## HfTi2O in Cmmm
r²SCAN+D3(BJ) results
calculated bandgap energy: 0.0 eV